Computed values

Compound, Symmetry, System, Theory, Remark, Result
4H-SiC, -, "interstitial vanadium diffusion, q = 0, unpaired electrons: 1", r²SCAN, "The lowest form's or the saddle's largest moves, in the smaller cell and then in HSE06, add up to over 0.8 Å, so HSE06's value is less sure", 2D migration barrier in the (0 0 1) plane 2.97 eV; upper-bound estimate of the three-dimensional migration energy barrier 3.57 eV
HfO2, -, "Mn migration by the interstitial mechanism, polar orthorhombic, charge +3, unpaired electrons: 4", RPA+ on r2SCAN's orbitals, "r2SCAN's barrier changed by +0.44 eV from the smaller supercell to the larger, so it may not be converged in the cell's size; this method missed its lab check", diffusion barrier along [0 0 1] 2.35 eV
tetragonal ZrO2, -, "interstitial boron diffusion, q = +3", RPA+ on HSE06's orbitals, "With this defect the whole of the smaller supercell can distort from the tetragonal structure, and fall in r2SCAN by 0.2 eV; In earlier runs, with structures that HSE06 relaxed itself, its barrier was 1.13 eV, so r2SCAN's may not suit this or the later methods; this method missed its lab check", migration energy barrier Em within the (0 0 1) plane 1.24 eV
ZnTe, -, "interstitial palladium diffusion, q = 0", r²SCAN, this method missed its lab check, migration barrier in all three dimensions 0.25 eV
ordered zinc-blende In0.5Ga0.5As, -, "interstitial chlorine diffusion, q = +1", RPA+ on r2SCAN's orbitals, not checked against measurements, migration energy barrier Em within the (0 0 1) plane 1.18 eV
anatase TiO2, -, "interstitial fluorine diffusion, q = +1", CCSD(T) embedded in RPA+, "At the highest saddle the closed shell isn't the lowest electronic state; In earlier runs, with structures that HSE06 relaxed itself, its barrier was 3.18 eV, so r2SCAN's may not suit this or the later methods; A doubles amplitude reaches 0.26, so one determinant may be a poor start; this method missed its lab check", migration energy barrier Em within the (0 0 1) plane 2.74 eV
Al2O3, -, "Co migration by the interstitial mechanism, corundum, charge +1, unpaired electrons: 2", HSE, "In earlier runs, with structures that HSE06 relaxed itself, its barrier was 2.82 eV, so r2SCAN's may not suit this or the later methods; this method missed its lab check", migration energy barrier Em within the (0 0 1) plane 2.95 eV
hexagonal BN, -, "interstitial bromine diffusion, q = -1", HSE, this method missed its lab check, migration energy barrier Em within the (0 0 1) plane 0.20 eV
2H-TaSe2, P6_3/mmc, "selenium vacancy (V(Se)) diffusion, ion charge: -2, path: the easiest", r2SCAN+rVV10 on a learned potential's paths, -, activation barrier for hopping 1.50 eV
bixbyite In2O3, -, "oxygen vacancy (V(O)) diffusion, q = +2", r²SCAN, not checked against measurements, migration barrier for the third-shortest hop (2.96 Å) 0.52 eV
β-Si3N4, -, "interstitial chromium diffusion, q = +2, unpaired electrons: 4", RPA+ on HSE06's orbitals, this method missed its lab check, diffusion barrier along [0 0 1] 0.38 eV
β-Ga2O3, -, "interstitial sulfur diffusion, q = 0", CCSD(T) embedded in RPA+, this method missed its lab check, diffusion barrier along [0 1 0] 0.43 eV
MgO, -, "interstitial carbon diffusion, q = +4", RPA+ on r2SCAN's orbitals, this method missed its lab check, migration barrier in all three dimensions 2.65 eV
diamond-cubic C, -, "interstitial arsenic diffusion, q = -1", HSE, "The program warned of excitonic_instability at the lowest form or on the highest hop, so an electronic state may not be the lowest; At the highest saddle the closed shell isn't the lowest electronic state; If the spin changes on the way, to 2 unpaired electrons, the barrier in r2SCAN could be as low as 7.31 eV; If the spin changes on the way, to 2 unpaired electrons, the barrier in HSE06 could be as low as 7.57 eV", energy barrier for three-dimensional migration 8.22 eV
α-quartz GeO2, -, "interstitial copper diffusion, q = +1", RPA+ on HSE06's orbitals, this method missed its lab check, diffusion barrier along [0 0 1] 0.17 eV
InP, -, "H migration by the interstitial mechanism, zinc-blende, charge +1", RPA+ on r2SCAN's orbitals, -, migration barrier in all three dimensions 0.99 eV
GaN, -, "interstitial arsenic diffusion, q = +3", r²SCAN, -, 2D migration barrier in the (0 0 1) plane 0.97 eV; upper-bound estimate of the three-dimensional migration energy barrier 1.45 eV
Si, -, "interstitial aluminum diffusion, q = +1", HSE, -, migration barrier at least along [1 0 -1] 1.32 eV
ZnS, F-43m, "Sn migration by the interstitial mechanism, zinc-blende, charge +2", HSE, "In r2SCAN a form with the displaced host atom further from the guest, or the host further rearranged, lies up to 0.2 eV below the lowest compact form", energy barrier for three-dimensional migration 0.37 eV
GaP, -, "Au migration by the interstitial mechanism, zinc-blende, charge -1", RPA+ on r2SCAN's orbitals, "r2SCAN's gap at that k-point is only 0.32 eV in one structure, and the RPA is unsure at small gaps; r2SCAN's own value at that k-point differs by 0.33 eV from that with the cell's usual sampling, so the defect's levels disperse or its state differs", migration barrier in all three dimensions 1.15 eV
rutile SnO2, -, "diffusion of tin-site aluminum via tin vacancies, q = -5", HSE, "The guest and the vacancy have formal charges of one sign, so they may repel, and be kept together only by the definition; this method missed its lab check", migration barrier in all three dimensions 1.90 eV
GaAs, -, "interstitial lanthanum diffusion, q = +3", HSE, -, migration barrier in all three dimensions 1.35 eV
zinc-blende BAs, -, "interstitial vanadium diffusion, q = 0, unpaired electrons: 1", r²SCAN, "If the spin changes on the way, to 3 unpaired electrons, the barrier in r2SCAN could be as low as 2.75 eV; If the spin changes on the way, to 3 unpaired electrons, the barrier in HSE06 could be as low as 2.60 eV; this method missed its lab check", migration barrier in all three dimensions 3.06 eV
AlN, -, "diffusion of aluminum-site scandium via aluminum vacancies, q = -3", RPA+ on r2SCAN's orbitals, this method missed its lab check, migration energy barrier Em within the (0 0 1) plane 2.46 eV